Calculated properties

[optB88-vdW//r2SCAN+rVV10] clean (110) surface of molybdenum, reaction MoOF4 → MoOF4* (between the inhibitors) at a full inhibitor layer of butanethiol (bound by BuSH → C4H9S* + ½ H2; 5.9 per nm²), less one molecule per cell,, 1.54 nm² cell (remark: not checked against measurements; the adsorbed precursor is ionized, so this holds only at about one per cell; the inhibitors move aside, over an unknown barrier; the top may be a constrained point on the way into the layer): activation barrier from the adsorbed state = 0.21 eV
[detailed balance with unit sticking on optB88-vdW//rev-vdW-DF2] SiClF3 on the silicon-terminated IrSi(011) surface, Miller index referred to axes b < a < c (remark: the same calculation in rev-vdW-DF2 missed its lab check on binding energies): log10 of the desorption rate constant in s⁻¹ at 200 °C = 12.0, log10 of the desorption rate constant in s⁻¹ at 300 °C = 12.5, log10 of the desorption rate constant in s⁻¹ at 400 °C = 12.9
[r2SCAN] amorphous oxide with a metal composition of In:Ga:Zn = 1:3:2, O atom (bonded to 1 In and 2 Ga; 3.30 Å from the defect) at an O vacancy holding one H (charge +1; as H on metal; the missing O was bonded to 2 In, 1 Ga and 1 Zn; nearest metals Ga at 1.7 Å, In at 2.1 Å, In at 2.6 Å, Zn at 2.6 Å and Ga at 3.7 Å) (remark: such values missed their lab check; a learned potential made the glass): ¹⁷O C_Q = 4.51 MHz, electric-field-gradient (EFG) asymmetry η = 0.35
[HISS] InGaZnO4 (space group P2/m), Mg replacing Zn adjacent to an O vacancy defect, with its cations ordered, on the O site with 3 In + 1 Zn neighbours at a mean 2.12 Å, net spin 1 μB at charge +1 and 0 μB at charge 0, in a metastable form at charge 0 (remark: one charge is never the lowest (negative U); the pair isn't bound at some charges; such barriers missed their lab check, and real ones can be far lower): classical electron trapping barrier from configuration-coordinate potential energy curves, defect charge +1 before capture = 0.01 eV, non-radiative electron-capture barrier by Marcus theory, starting from charge state +1 = 0.01 eV, height of the crossing point above the initial-state minimum in the configuration coordinate diagram, hole capture at q = 0 = 1.11 eV, ΔEb for h⁺ capture (Marcus), initial charge state 0 = 1.19 eV
[r2SCAN] amorphous oxide with a metal composition of In:Ga:Zn = 1:4:1, Ga atom (bonded to 4 O; 3.13 Å from the defect) at an O vacancy (charge 0; the missing O was bonded to 1 In and 2 Ga; nearest metals Ga at 1.3 Å, Ga at 1.7 Å, In at 2.5 Å, Ga at 3.1 Å and Ga at 3.4 Å) (remark: not checked against measurements; a learned potential made the glass; with the core hole its sign may differ): initial-state ΔBE(Ga 1s) vs. the Ga mean in the defect-free film = 0.03 eV, Ga 1s BE shift (initial state only, same atom, defective minus pristine) = 0.04 eV
[HSE06] wurtzite ZnO, Zn vacancy defect, charge -1, spin 1/2, about Cs symmetry, nucleus: O with 3 Zn at 2.00 to 2.01 Å, with the most spin: PAW-sphere p spin population of the atom = 0.677 electrons
[r2SCAN+rVV10] HfCp2Cl2 adsorbed on bare RuO2(110), coverage 0.85 per nm², intact (remark: this method missed its lab check; the slab's magnetism is unchecked; the slab's magnetism is probably much exaggerated; at best metastable, as a reacted form is lower in r2SCAN+rVV10): energy of adsorption, negative when adsorption is favorable = -2.18 eV
[r2SCAN] tetragonal (P42/nmc) ZrO2 doped with 6.25 at.% Ge (cation basis), clamped to the polar phase's (111) plane at +1% biaxial strain, in its own lowest orientation, one quasi-random Zr30Ge2O64 cell (remark: not checked against measurements): ⟨ε∞⟩ = 4.98
[HSE06] periclase (MgO), Cd replacing Mg, in its lowest form at each charge (remark: the supercell may bias an open shell's anisotropy; not checked against measurements): lowest (most negative or least positive) strain derivative of the formation energy among defect orientations, (001) biaxial tension, charge state +1, Fermi level at the valence band maximum = -141 meV/%, maximum dE_f/dε over defect orientations for biaxial tensile strain in the (001) plane, q = +1, EF at the VBM = -77 meV/%, rate of change of the formation energy with uniaxial-stress tensile strain along [110], q = +1, Fermi energy at the valence band edge, lowest value over orientations = -67 meV/%, max ∂E_form/∂ε for [110] uniaxial stress, tension positive, maximum taken over orientations, charge state q = +1, εF = VBM = -37 meV/%
[rev-vdW-DF2] decomposition of surface-bound CF3 to surface-bound CF2 and fluorine adatom on Co(0001) (remark: not checked against measurements): reaction energy for separately adsorbed reactants and products = -0.65 eV
[HSE06 on r2SCAN geometries] amorphous In-Ga-Zn oxide (In:Ga:Zn = 2:1:3), O atom (bonded to 1 In and 2 Zn; to 2 In and 2 Zn without the defect; 3.07 Å from the defect) at an O vacancy (charge +2; the missing O was bonded to 2 In and 2 Zn; nearest metals Zn at 2.5 Å, Zn at 2.5 Å, In at 2.5 Å, In at 3.0 Å and Zn at 3.1 Å) (remark: such values missed their lab check; a learned potential made the glass): ¹⁷O C_Q = 4.04 MHz
[r2SCAN+rVV10] H-terminated Si(110), reaction H* + H* → H2(g) (recombinative desorption) at two bonded surface atoms (Si-H and Si-H), 1.25 nm² cell: transition-state interatomic distance of the H–H bond made in the reaction = 1.01 Å, TS bond length of the shorter of the two Si–H bonds that are cleaved = 1.66 Å, TS bond length of the longer of the two Si–H bonds that are cleaved = 2.00 Å, lower bound on the imaginary frequency of the transition state = 991 1/cm
[transition-state theory on ωB97M-V//r2SCAN+rVV10] SiOCH, modeled as methylated amorphous SiO2 with 2.8 Si-CH3 and 1.4 OH per nm², reaction O-H* + AlHMe2 → O-AlHMe* + CH4 (AlHMe2 = hydridodimethylaluminium), 1.45 nm² cell, gas at 10 Pa (remark: r2SCAN+rVV10 missed its lab check on sticking probabilities; one patch of a glass that a learned potential made; the slab may have a lower form; with estimated vibrations): log10 of the net rate per site in s⁻¹ at 150 °C, ignoring competing reactions = 4.2, log10 of the net rate per site in s⁻¹ at 250 °C, ignoring competing reactions = 3.5, log10 of the net rate per site in s⁻¹ at 350 °C, ignoring competing reactions = 2.8, log10 of the net rate per site in s⁻¹ at 450 °C, ignoring competing reactions = 2.3
[r2SCAN+rVV10] single Na atom on freestanding graphene with a divacancy reconstructed into three pentagons and three heptagons, at the transition state for passing through: atom–sheet distance, measured from the sheet's mid-plane = 0.00 Å, net Bader charge of Na = 0.79 e, m_Hirshfeld(Na) = 0.00 μB, M_tot = 0 μB, nearest-neighbor Na–C distance = 1.79 Å, E_def of the sheet = 2.99 eV
[HSE06] V_O with added Cl near the a-SiO2/a-InGaZnO4 interface, 1.6 Å into the amorphous SiO2 from interface 1 (remark: one site in one model; a nearby site is lower; a lower state of another sort isn't counted; includes a wider rearrangement of the stack; not checked against measurements): binding energy Eb referenced to an isolated Cl atom, positive for a bound state, with the defect charge unchanged at +1 = 5.88 eV
[r2SCAN-D4/SMD//B3LYP-D4] aqueous-phase reaction of the F⁻ ion with the hydrogen-terminated Si10 cage that cleaves the SiH2-Si bond at an edge site representing the (100) surface, 3 further explicit waters, etchant at 1 mol/L, direct path with no adduct (remark: this method missed its lab check; the change with temperature is unreliable): decadic logarithm of the Eyring–Polanyi rate per bond in s⁻¹ at 80 °C with etchant at 1 mol dm⁻³ = -2.4